Pb2 S1 Te1 (C2/m), (001) slab, 14.3 Å thick layer by r²SCAN → surface energy per unit area 0.28 J/m^2
Y6BiAs2S3 (P-1), neutral S vacancy (site 2 of 2), 36-atom cell, from the pure elements by PBEsol → ΔEf 4.42 eV
C1 Hf1 N1 Zr1 (P4mm), Sn_{Zr} center (next to 2 C and 4 N), 1/12 substitution by HSE06 → density of states within about 0.4 eV of the Fermi energy 0.191 states/eV per atom
Al5 Ni4 Ti1 (P4/mmm), (110) slab, 4.0 Å thick layer by r²SCAN → surface energy per unit area 1.77 J/m^2